Within r2SCAN with half a core hole, an O atom (neighbours Zn at 1.92 Å (which has 4 O), Ga at 1.99 Å (5 O), In at 2.05 Å (4 O), Zn at 2.14 Å (5 O); 1.76 Å from the defect) at an O vacancy (charge +2; the missing O was bonded to 2 In and 2 Zn; nearest metals Zn at 1.6 Å, Zn at 1.9 Å, In at 2.5 Å, In at 2.6 Å and Ga at 3.0 Å) in melt-quenched amorphous InGaZnO4 (quench rate 270 K/ps) (remark: such values missed their lab check; a learned potential made the glass; includes a lasting rearrangement of the glass) is found to have an O K-edge NEXAFS onset shift referenced to the same atom without the defect of -0.44 eV and an E_centroid(with defect) − E_centroid(without defect) for the same atom's O K-edge absorption of 0.13 eV.
Within r2SCAN+rVV10, one H2 molecule in Si4O5N2 in the amorphous state (passing through a ring of 6 Si, 3 N and 3 O at one periodic cell's bottleneck, centred 2.02 Å from the nearest atom of the undisturbed structure, closest contact 2.31 Å between H of the gas and O of the glass) (remark: not checked against measurements; a learned potential made the glass) is found to have an activation energy for permeation, from the gas phase to the top of the easiest path through the glass of 0.45 eV, an activation energy for diffusion, from the most stable site to the top of the easiest path through the glass of 0.59 eV and a zero-point contribution to the permeation barrier of 0.13 eV.
oxygen interstitial impurity at the Σ3 (112)[1-10] symmetric tilt grain boundary of CsCl-type RuAl (1 solute atom per 0.87 nm²) was studied in PBEsol (remark: not checked against measurements), where its E_seg,min (bulk interstitial reference in RuAl, negative = bound) equals -0.58 eV.
the gas-phase reaction Ge(iPr)Cl3 → GeHCl3 + propene was studied in CCSD(T)//PBE0-D3(BJ) (remark: not checked against measurements), where its ΔH‡ (298 K), one step equals 366.3 kJ mol⁻¹.
Within DD-PBE0 on HSE06 geometries, the Co interstitial in monoclinic hafnium oxide (charge 0, spin 1/2, about C1 symmetry, nucleus: O with 4 Hf at 2.10 to 2.29 Å, 2.89 Å from the atom with the most spin) is found to have an isotropic ¹⁷O hyperfine constant A_iso of 10.9 MHz, an A_dip(¹⁷O) (A∥ = A_iso + 2A_dip) of 4.55 MHz, a ¹⁷O nuclear quadrupole coupling e²Qq/h of 0.76 MHz and a Voronoi atomic spin population ρ of -0.053 electrons.
an isolated pair of neutral Ca and Pb atoms (lowest electronic state found, relative to the separate atoms) was studied in scalar-relativistic Hartree-Fock (remark: not checked against measurements; lacks spin-orbit coupling, which matters here), where its interaction energy at a separation of 1.6 Å equals 24.20 eV, its interaction energy at a separation of 1.8 Å equals 12.73 eV, its interaction energy at a separation of 2 Å equals 6.857 eV, its interaction energy at a separation of 2.2 Å equals 3.209 eV, its interaction energy at a separation of 2.4 Å equals 1.059 eV and its interaction energy at a separation of 2.6 Å equals -0.108 eV.
F on O's site next to a vacancy of O in HfSiO4 (I41/amd) (charge +1, atom: Si with 2 O at 1.65 Å and 1 F at 1.79 Å, 1.3 Å from the defect) was studied in r2SCAN, where its net Bader charge on Si in the ground state equals 1.84 e and its shift in the QTAIM atomic charge of Si from its value in the defect-free crystal equals -1.35 e.
the appearance of H⁺ from gaseous GeHI under electron impact (co-products: GeI + 2 e⁻) was studied in PBE0-D3(BJ)//ωB97X-D3(BJ) (remark: not checked against measurements), where its thermodynamic energy threshold E_thr at 0 K equals 16.27 eV.
The N interstitial in palladium (Fm-3m, #225) (p(N2) = 1 bar, compound formation neglected) was studied in r2SCAN (remark: this method missed its lab check on heats of solution; run without spin, though r2SCAN would give the crystal moments), where its log10 of the nitrogen solubility (atoms per host atom) at 100 °C equals -21.5, its log10 of the nitrogen solubility (atoms per host atom) at 400 °C equals -13.7 and its log10 of the nitrogen solubility (atoms per host atom) at 800 °C equals -10.0.
The reaction MoOCl4 → MoOCl3* + Cl* on a-Al2O3 with 7.2 F/nm² (1.11 nm² slab cell, gas phase at 10 Pa) was studied in transition-state theory on ωB97M-V//r2SCAN+rVV10 (remark: r2SCAN+rVV10 missed its lab check on sticking probabilities; includes a rearrangement of the surface; one patch of a glass that a learned potential made; the product can fall back, so it assumes a further step that takes 1 s; the slab has a lower form; with estimated vibrations), where its log10 of the site-normalised net rate (s⁻¹) at 150 °C, parallel reactions not considered equals -2.3, its log10 of the site-normalised net rate (s⁻¹) at 250 °C, parallel reactions not considered equals -3.5, its log10 of the site-normalised net rate (s⁻¹) at 350 °C, parallel reactions not considered equals -5.3 and its log10 of the site-normalised net rate (s⁻¹) at 450 °C, parallel reactions not considered equals -6.6.
A Ga atom (bonded to 5 O; 3.88 Å from the defect) at an O vacancy holding one H (charge -1; as H on metal; the missing O was bonded to 1 In, 1 Ga and 2 Zn; nearest metals In at 1.8 Å, Zn at 2.0 Å, Zn at 2.3 Å, Ga at 2.7 Å and Ga at 3.5 Å) in amorphous In-Ga-Zn-O (In:Ga:Zn = 2:1:1) was studied in r2SCAN (remark: such values missed their lab check; a learned potential made the glass; it may ionize in a larger cell; metals trap two of the electrons, and in HSE06 such forms are almost never as stable as charge +1), where its quadrupole interaction constant C_Q of the ⁷¹Ga nucleus equals -13.4 MHz and its EFG asymmetry parameter η equals 0.72.
the gas-phase reaction Ti(SiCl3)(NMe2)3 → Ti(NMe2)3 + SiCl3 was studied in ωB97M-V//PBE0-D3(BJ) (remark: not checked against measurements; unsure, as CCSD(T) disagrees), where its bond dissociation enthalpy (BDE) at 298 K equals 280.6 kJ mol⁻¹, its ΔG_r at 298 K and 1 bar equals 223 kJ mol⁻¹, its ΔG_r at 500 K and 1 bar equals 182 kJ mol⁻¹ and its ΔG_r at 700 K and 1 bar equals 142 kJ mol⁻¹.
Within PBEsol ΔSCF on r2SCAN geometries, substitutional Si on the Hf site in HZO (Pc, #7) (polar orthorhombic phase, Hf and Zr in alternate (001) planes, charge 0, atom: O with 2 Zr at 2.04 to 2.17 Å and 1 Hf at 2.07 Å, 2.4 Å from the defect) (remark: such values missed their lab check) is found to have an oxygen 1s core-electron binding energy minus its value at the same site in the defect-free lattice of -0.75 eV and an O 1s XPS chemical shift vs. the mean of all oxygen sites in the defect-free crystal of -0.52 eV.
the gas-phase ligand exchange MoCl5 + Si2H6 → MoHCl4 + SiH3SiH2Cl was studied in transition-state theory with Eckart tunneling on PBE0-D3(BJ)//ωB97X-D3(BJ) (remark: not checked against measurements), where its log10 k at 100 °C (high-pressure limit, k in cm³ molecule⁻¹ s⁻¹) equals -20.9, its log10 k at 200 °C (high-pressure limit, k in cm³ molecule⁻¹ s⁻¹) equals -19.6, its log10 k at 300 °C (high-pressure limit, k in cm³ molecule⁻¹ s⁻¹) equals -18.7 and its log10 k at 400 °C (high-pressure limit, k in cm³ molecule⁻¹ s⁻¹) equals -18.1.
Within r2SCAN, the 13 O atoms (those within 4 Å of the defect) at an O vacancy holding one H (charge -1; as H on metal; the missing O was bonded to 3 Ga; nearest metals Ga at 1.6 Å, Ga at 1.9 Å, Ga at 2.4 Å, Ga at 3.2 Å and Ga at 3.5 Å) in Ga2O3 in the amorphous state (remark: not checked against measurements; a learned potential made the glass; metals trap two of the electrons, and in HSE06 such forms are almost never as stable as charge +1; without the cell's charged background, about 0.2 eV higher per unit of positive charge) is found to have an average O 1s XPS binding-energy shift (initial-state approximation, referenced to the same atoms without the defect) of 0.04 eV.
Substitutional Be on the Ge site in zincblende GeSi (chemical potentials referenced to the elemental phases) was studied in rev-vdW-DF2 with HSE06 band edges (remark: not checked against measurements), where its formation energy (E_F = E_g/2) equals 0.95 eV and its q minimizing the formation energy E_f(q) at E_F = E_g/2 above the VBM equals -2 e.